First-principles data

Calculations on sulfur at the carbon position in beta-SiC (charge +2, no free-carrier scattering) with PBEsol (partly with r2SCAN force constants) + T-matrix and Boltzmann transport (remark: the same calculation in r2SCAN missed its lab check on dopants that give free carriers; the defect's scattering is probably a little low; may not be converged in the phonon mesh) yield a κ_ph (T = 300 K, n_def = 1 × 10¹⁷ cm⁻³) of 482 W m⁻¹ K⁻¹, a lattice thermal conductivity at room temperature for a defect concentration of 1 × 10¹⁸ cm⁻³ of 476 W m⁻¹ K⁻¹, a lattice thermal conductivity at room temperature for a defect concentration of 1 × 10¹⁹ cm⁻³ of 433 W m⁻¹ K⁻¹, a lattice contribution to the thermal conductivity at room temperature with 1 × 10²⁰ defects per cm³ of 294 W m⁻¹ K⁻¹ and a 300 K lattice thermal conductivity at a defect density of 1E21 cm-3 of 150 W m⁻¹ K⁻¹. With HSE, we obtain for vacant O site in amorphous In–Ga–Zn oxide (In:Ga:Zn = 10:1:1) (mean over 3 sites with 3 In around the O site) (remark: a learned potential made the glass; not checked against measurements) a minimum one-hop energy barrier for vacancy migration, charge +2 of 0.54 eV. Calculations on the Ni-Al compound NiAl (Pm-3m, No. 221) with r²SCAN yield a Bader charge of Ni (on the site beside 8 Al and 6 Ni) of -1.86 e and a Bader charge of Al (on the site beside 8 Ni and 6 Al) of 1.86 e. Calculations on wurtzite AlN with Si replacing Al at the 180° domain wall on (10-10) (the zigzag inversion boundary IDB*, at -2% biaxial strain across the polar axis, charge +1, one defect per 92 Å² of wall) with r2SCAN on r2SCAN+rVV10 geometries (remark: not checked against measurements; uncorrected for its images' field, which can attract the wall) yield a defect–domain-wall binding energy (positive = attractive) of 0.110 eV and an unsigned energy difference of the defect between the two domains of 0.000 eV. Calculations on the band of the antisymmetric Hf-N stretch of N bonded to two C and Hf (mixed with the rock of CH3 bonded to C; skeletal bend at N bonded to two C and Hf; one mode per cell) at the reacting site after the step Si-H* + Hf(NEtMe)4 → Si-Hf(NEtMe)3* + HNEtMe on hydrogen-terminated silicon (111) with one hydrogen atom on every surface atom (1.2 nm² cell) with GGA-PBEsol (remark: the product may have lower forms) yield a harmonic vibrational frequency of 569 1/cm. With ωB97M-V//ωB97X-D3(BJ), we obtain for the O⁻ + SbCl2 dissociation channel of isolated SbOCl2⁻ (remark: not checked against measurements) a dissociation energy at 0 K of 5.49 eV. Calculations on the aqueous equilibrium [Ni(H2O)6]²⁺ + H3SiO4⁻ ⇌ [Ni(H3SiO4)(H2O)5]⁺ + H2O (ligand, in any protonation state: silicate) with ωB97M-V/C-PCM//B3LYP-D4 with no outer waters (remark: the same calculation in ωB97M-V/SMD missed its lab check) yield a log10 of the complex formation constant at 25 °C of 16.6. Calculations on lithium at the zinc position in indium gallium zinc oxide (InGaZnO4) (P2/m, No. 10) (with its cations ordered, in its lowest form at each charge) with HSE (remark: the supercell may bias an open shell's anisotropy; not checked against measurements) yield a thermodynamic transition level ε(0/-1) relative to the valence band maximum at a hydrostatic volumetric strain of -1.5% of 0.599 eV, a thermodynamic transition level ε(0/-1) relative to the valence band maximum at a hydrostatic volumetric strain of +1.5% of 0.701 eV, a thermodynamic transition level ε(0/-1) relative to the valence band maximum under -2% biaxial strain in the (001) plane of 0.791 eV, a thermodynamic transition level ε(0/-1) relative to the valence band maximum under +2% biaxial strain in the (001) plane of 0.490 eV, a (0/-1) charge transition level above the VBM at -1% strain under uniaxial stress along [100] of 0.659 eV and a (0/-1) charge transition level above the VBM at +1% strain under uniaxial stress along [100] of 0.645 eV. With r2SCAN+rVV10, we obtain for Zn/Ta co-doped zinc-blende GaN (4.17% Zn and 2.08% Ta, as fractions of cation sites) (stress-free, one quasi-random Ga45Zn2TaN48 cell) a crystal volume per cation-sublattice site of 22.81 Å3. Calculations on an O atom (bonded to 1 Ga and 3 Zn; 3.24 Å from the defect) at an O vacancy (charge 0; the missing O was bonded to 1 Ga and 3 Zn; nearest metals Zn at 1.4 Å, Zn at 1.6 Å, Zn at 2.0 Å, Ga at 2.5 Å and Zn at 2.9 Å) in amorphous InGaZnO_x (In/Ga/Zn molar ratio 1/3/6) with HSE06 on r2SCAN geometries (remark: such values missed their lab check; a learned potential made the glass) yield a ¹⁷O quadrupolar coupling constant C_Q of -5.12 MHz. With DFT-LDA, we obtain for lanthanum- and gadolinium-doped Pca2_1 HfO2 with the two dopants on 6.25% and 6.25% of the cation sites respectively and 3.12% of the O sites vacant for charge compensation (stress-free, one quasi-random Hf28La2Gd2O62 cell) (remark: not checked against measurements) an arithmetic mean of the Voigt and Reuss bulk moduli of 223 GPa and an arithmetic mean of the Voigt and Reuss shear moduli of 86 GPa. Calculations on CH3C(CH)O on the (111) surface of rhodium with rev-vdW-DF2 (remark: this method missed its lab check) yield an energy of formation from CH4(g), H2O(g) and H2(g) of 2.42 eV.